DFT results

F-terminated α-Al2O3(0001) (10.2 F/nm²), reaction Al(Me2amd)* + 2 F* → Al vacancy + AlF2(Me2amd)(g) (Me2amd = N,N'-dimethylacetamidinate) at a top Al atom (originally bonded to 3 F and 3 O), in a rebuilt form of the surface, 1.37 nm² cell
functional: r2SCAN+rVV10
remark: not checked against measurements; the starting site has a lower form; the surface has many rebuilt forms, and lower ones may exist
energy required for desorption of the etch product: 5.46 eV

delta-ZnCl2 (100), reaction Zn(HCOO)2* → Zn vacancy + Zn(HCOO)2(g) at a top Zn atom (originally bonded to 4 Cl), 1.82 nm² cell
functional: ωB97M-V//r2SCAN+rVV10
remark: not checked against measurements
energy required for desorption of the etch product: 2.93 eV

(10-14)-oriented CoCl2 surface, reaction Co(py)2* + 2 Cl* → Co vacancy + CoCl2(py)2(g) (py = pyridine) at a top Co atom (originally bonded to 5 Cl), 1.49 nm² cell
functional: rev-vdW-DF2//r2SCAN+rVV10
remark: not checked against measurements
energy required for desorption of the etch product: 1.49 eV

amorphous AlOF, reaction Al(HCOO)2* + F* → Al vacancy + AlF(HCOO)2(g) at a top Al atom (originally bonded to 4 F and 2 O), in a rebuilt form of the surface, 1.39 nm² cell
functional: ωB97M-V//r2SCAN+rVV10
remark: not checked against measurements; a state may be metastable; one site of one small amorphous model
energy required for desorption of the etch product: 6.06 eV

(10-14)-oriented NiCl2 surface, reaction Ni(hfac)* + Cl* → Ni vacancy + NiCl(hfac)(g) at a top Ni atom (originally bonded to 5 Cl), 1.44 nm² cell
functional: HSE06-D3(BJ)//r2SCAN+rVV10
remark: not checked against measurements
energy required for desorption of the etch product: 2.53 eV

(001)-oriented SnF4 surface, reaction Sn(CH3)2* + 2 F* → Sn vacancy + SnF2(CH3)2(g) at a top Sn atom (originally bonded to 6 F), 1.65 nm² cell
functional: HSE06-D3(BJ)//r2SCAN+rVV10
remark: not checked against measurements; a state may be metastable
energy required for desorption of the etch product: 3.06 eV

ZnF2(110) with a single ZnF2 unit added, reaction Zn* + 2 F* → ZnF2(g) at the added Zn atom (originally bonded to 5 F), 1.65 nm² cell
functional: ωB97M-V//r2SCAN+rVV10
remark: not checked against measurements
energy required for desorption of the etch product: 2.41 eV

LaCl3(10-10), reaction La(NH3)2* + 3 Cl* → La vacancy + LaCl3(NH3)2(g) at a top La atom (originally bonded to 8 Cl), 1.96 nm² cell
functional: r2SCAN+rVV10
remark: not checked against measurements; a state may be metastable
energy required for desorption of the etch product: 4.47 eV

HfF4(100), reaction Hf(Me2amd)3* + F* → Hf vacancy + HfF(Me2amd)3(g) (Me2amd = N,N'-dimethylacetamidinate) at a top Hf atom (originally bonded to 6 F), 1.52 nm² cell
functional: r2SCAN+rVV10
remark: not checked against measurements; a state may be metastable
energy required for desorption of the etch product: 4.15 eV

bare bixbyite In2O3(111), reaction InCl3(DME)* + 3 H* (on O) → In vacancy holding 3 H + InCl3(DME)(g) (DME = 1,2-dimethoxyethane) at a top In atom (originally bonded to 5 O), 1.78 nm² cell
functional: rev-vdW-DF2//r2SCAN+rVV10
remark: not checked against measurements; a state may be metastable; the last uptake includes an O atom's return to its site
energy required for desorption of the etch product: 2.53 eV

5-coordinate surface site on α-AlF3(01-12), reaction Al(hfac)* + 2 F* → Al vacancy + AlF2(hfac)(g) at a top Al atom (originally bonded to 5 F), 1.92 nm² cell
functional: r2SCAN+rVV10
remark: not checked against measurements
energy required for desorption of the etch product: 6.00 eV

fluorinated wurtzite ZnO (10-10) surface with an F coverage of 11.9 nm⁻², reaction Zn(acac)2* → Zn vacancy + Zn(acac)2(g) at a top Zn atom (originally bonded to 4 F and 1 O), 1.34 nm² cell
functional: rev-vdW-DF2//r2SCAN+rVV10
remark: not checked against measurements; crowded by its periodic images; the surface is metastable, as it has a lower form
energy required for desorption of the etch product: 2.15 eV